Calculated properties

With PBE0-D3(BJ)//ωB97X-D3(BJ), we obtain for the In(CH₂)(CH₃)₂ + HCl abstraction channel of the gas-phase Cl + In(CH₃)₃ reaction a reaction enthalpy ΔHr (298 K) of -15.7 kJ mol⁻¹.
Calculations on the gas-phase reaction Hhfac → CF3C(OH)CHCO + CF3 (Hhfac: hexafluoroacetylacetone (enol), hfac: hexafluoroacetylacetonate) with rev-vdW-DF2//PBE0-D3(BJ) (remark: not checked against measurements) yield a heat of reaction, ΔH, at 298 K of 356.7 kJ mol⁻¹.
With ωB97M-V//ωB97X-D3(BJ), we obtain for the gas-phase reaction Ru(EtCp)(dmpd) + Si(NH2)4 → Ru(NHSi(NH2)3)(dmpd) + EtCpH (second reactant: a molecular model of an amino group; surface modeled: silicon nitride; EtCpH: 1-ethylcyclopentadiene, dmpd: 2,4-dimethylpentadienyl) (remark: not checked against measurements; the new group bends back onto the metal, which a surface may not allow) a reaction enthalpy ΔHr (298 K) of 167.0 kJ mol⁻¹, a Gibbs free energy change for the reaction at 100 °C and 1 bar of 156.8 kJ mol⁻¹, a Gibbs free energy change for the reaction at 200 °C and 1 bar of 154.8 kJ mol⁻¹, a Gibbs free energy change for the reaction at 300 °C and 1 bar of 153.1 kJ mol⁻¹ and a Gibbs free energy change for the reaction at 400 °C and 1 bar of 151.6 kJ mol⁻¹.
Calculations on the gas-phase reaction Co(iPr-amd)2 → CoH(iPr-amd) + CH3CH(CH3)NC(CH3)NC(CH3)CH3 (iPr-amd: N,N'-diisopropylacetamidinate) with ωB97M(2)//PBE0-D3(BJ) (remark: not checked against measurements) yield a heat of reaction, ΔH, at 298 K of 249.5 kJ mol⁻¹.
With CCSD(T)//PBE0-D3(BJ), we obtain for the gas-phase reaction RuOF4 → RuOF3 + F (remark: not checked against measurements) a heat of reaction, ΔH, at 298 K of 286.3 kJ mol⁻¹.
With CCSD(T)//PBE0-D3(BJ), we obtain for the gas-phase reaction Al(N(CH3)2)2(iPr-amd) → Al(CH3CH(CH2)NC(CH3)NCH(CH3)CH3)(N(CH3)2) + HN(CH3)2 (iPr-amd: N,N'-diisopropylacetamidinate) (remark: not checked against measurements) a heat of reaction, ΔH, at 298 K of 212.9 kJ mol⁻¹.
Calculations on the vapor-phase oxidative addition (OA) step Pt(CH₃)₂ + Si₂H₆ → Pt(SiH₃)₂(CH₃)₂ with CCSD(T)//ωB97X-D3(BJ) (remark: the same calculation in ωB97M-V missed its lab check on transition metals' reaction enthalpies; a species has a lower, rearranged form) yield a reaction enthalpy ΔHr (298 K) of -160.9 kJ mol⁻¹.
With ωB97M-V//PBE0-D3(BJ), we obtain for the gas-phase reaction Pt(MeCp)(CH3)3 → Pt(CH3)2 + cyclo[C(CH3)CH(CH3)CHCHCH] (remark: not checked against measurements) a heat of reaction, ΔH, at 298 K of 146.0 kJ mol⁻¹.
Calculations on the gas-phase addition WOCl4 + SiH2Cl2 → W(SiH2ClO)Cl5 with r2SCAN-D4//ωB97X-D3(BJ) (remark: not checked against measurements) yield a reaction enthalpy ΔHr (298 K) of -11.8 kJ mol⁻¹.
With ωB97M(2)//PBE0-D3(BJ), we obtain for the gas-phase reaction GaCl2(NHEt) → GaCl2(NH2) + C2H4 (remark: not checked against measurements) a ΔrH(298 K) of 70.0 kJ mol⁻¹.
Calculations on the gas-phase oxidative addition of H₂O to Ir(acac) giving IrH(acac)(OH) (acac: acetylacetonate) with PW6B95-D3(BJ)//ωB97X-D3(BJ) (remark: the same calculation in ωB97M-V missed its lab check on transition metals' reaction enthalpies) yield a reaction enthalpy ΔHr (298 K) of -169.4 kJ mol⁻¹.
With CCSD(T)//ωB97X-D3(BJ), we obtain for the gas-phase reaction Al(CH3CH(CH3)O)(CH3)2 + Si(O)(OSiH3)3 → Al(CH3C(CH3)O)(CH3)2 + Si(OH)(OSiH3)3 (second reactant: a molecular model of a non-bridging oxygen, which is an Si-O radical; surface modeled: silica) (remark: not checked against measurements; the pair has a much lower bound form, so the molecule may stay on the site instead) a reaction enthalpy ΔHr (298 K) of -124.9 kJ mol⁻¹.